DFT results

hexagonal Na$_{3}$FeAl$_{9}$Si$_{5}$ in P$\bar{6}$2m / GGA-PBE / magnetic moment: 0.00 Bohr magnetons per atom
monoclinic CuBiCl$_{4}$ in C2/m / LDA (remark: doubtful: it relaxed to a cell whose proportions differ from the given one's by over 8%; without LO-TO splitting) / highest phonon wavenumber at q = 0 (without LO–TO splitting): 251 cm⁻¹